First-principles data

Bi<sub>2</sub>NiHfO<sub>6</sub> (bismuth nickel hafnium oxide) [R3, no. 146] by r2SCAN -> density 9.36 g cm⁻³, E<sub>hull</sub> (compound itself excluded from the hull) 70 meV/atom, atomization energy per atom 5.21 eV atom⁻¹